HSE12 run on YCo2BGe (space group I4mm, tetragonal), (100) surface, film 7.4 angstroms in thickness finished: calculated E_g = 0.00 eV
hybrid DFT (HSE06) run on RuZn3 (space group I4/mmm, tetragonal), (100) surface, film 7.4 angstroms in thickness finished: calculated E_g = 0.00 eV